Computed values

- Mg2HfAu2Ga2 in R-3m: DFT (PBEsol) average DOS within approximately ±0.2 eV of the Fermi level 0.380 states/eV per atom
- cubic Ir7Sn in Fm-3m: GFN1-xTB (tight binding) bulk modulus B 228 GPa
- triclinic CrPt4 in P-1: PBEsol+DMFT largest long-lived d-shell local moment in the paramagnetic state 2.872 μB, max. d-shell μ_inst 3.317 μB
- rhombohedral Hg2STe in R3m: PET-OMat-S (machine-learned potential) cell volume per atom 31.8 Å³ per atom